formula  system  theory  remark  formation plus migration energy for long-range diffusion, from the lowest-energy site, charge state +1 [eV]
H at an interstitial site in low-density amorphous InGaZnO₄, ρ = 5.24 g cm⁻³  E_F at CBM, ½H₂ as reference state, 168-atom structure no. 3  HSE06  a learned potential made the glass; the activation energy is too high, to judge by measurements  -0.01
interstitial H in amorphous In-Zn oxide (In:Zn = 2:1)  168-atom sample no. 1, Fermi level at the conduction band minimum, against ½H2  r2SCAN  a learned potential made the glass; the activation energy is too high, to judge by measurements  -0.38
H_i in a-Sn-Zn-O (Sn:Zn = 1:2)  sample average, E_F set to the CBM, μ = ½E(H₂)  r2SCAN  a learned potential made the glass; the activation energy is too high, to judge by measurements on In-Ga-Zn oxides  -0.07
interstitial H in amorphous In-Hf-Zn-O with an In:Hf:Zn atomic ratio of 3:1:2  E_F at CBM, ½H₂ as reference state, 145-atom structure no. 2  HSE06  a learned potential made the glass; the activation energy is too high, to judge by measurements on In-Ga-Zn oxides  0.40
interstitial H in amorphous In-Ga-Zn oxide (In:Ga:Zn = 2:1:3)  162-atom sample no. 5, Fermi level at the conduction band minimum, against ½H2  HSE06  a learned potential made the glass; the activation energy is too high, to judge by measurements  0.19
H_i in a-In-Sn-O (In:Sn = 9:1)  E_F at CBM, ½H₂ as reference state, 153-atom structure no. 4  HSE06  a learned potential made the glass; the activation energy is too high, to judge by measurements on In-Ga-Zn oxides  -0.27
H_i in a-In-Ga-O (In:Ga = 2:1)  E_F at CBM, ½H₂ as reference state, 180-atom structure no. 3  HSE06  a learned potential made the glass; the activation energy is too high, to judge by measurements  -0.07
interstitial H in amorphous In-Ga-Sn oxide (In:Ga:Sn = 4:1:1)  mean over samples, Fermi level at the conduction band minimum, against ½H2  HSE06 (relaxed in HSE06)  a learned potential made the glass; the activation energy is too high, to judge by measurements on In-Ga-Zn oxides  -0.11
interstitial H in amorphous In-Zn oxide (In:Zn = 1:3)  153-atom sample no. 7, Fermi level at the conduction band minimum, against ½H2  HSE06 (relaxed in HSE06)  a learned potential made the glass; the activation energy is too high, to judge by measurements  -0.10
interstitial H in amorphous In-W-Zn oxide (In:W:Zn = 3:1:2)  155-atom sample no. 6, Fermi level at the conduction band minimum, against ½H2  HSE06 (relaxed in HSE06)  a learned potential made the glass; the activation energy is too high, to judge by measurements on In-Ga-Zn oxides  0.67
interstitial H in amorphous In-Ga-Zn-O with an In:Ga:Zn atomic ratio of 4:2:3  E_F at CBM, ½H₂ as reference state, 168-atom structure no. 5  HSE06 (relaxed in HSE06)  a learned potential made the glass; the activation energy is too high, to judge by measurements  0.22
interstitial H in amorphous In-Sn-Zn oxide (In:Sn:Zn = 3:1:2)  mean over samples, Fermi level at the conduction band minimum, against ½H2  r2SCAN  a learned potential made the glass; the activation energy is too high, to judge by measurements on In-Ga-Zn oxides  -0.30